First-principles data

DFT (PBEsol) gives Pt3CoAl4 (space group R3) a density of 11.28 g/cc, an avg. NN distance r_NN of 2.488 angstrom, a length of lattice vector a of 6.807 angstrom, a c-axis length of 8.278 angstrom and a ⟨d⟩ from the Co site to its 7 NNs of 2.547 angstrom.